{"formula": "LiAgO2", "sg": "C2/c", "xc": "HSE06", "calculated smallest direct gap [eV]": 2.946}